Calculated properties

| Formula | Symmetry | Theory | Electron effective mass along the b axis [m_e] | Conduction-band effective mass at 2° from the c axis [m_e] | Conduction-band effective mass 2° off the bc-plane normal [m_e] |
|---|---|---|---|---|---|
| RaHoAgS3 | C2/m | r2SCAN+rVV10 | 0.33 | 0.40 | 1.1 |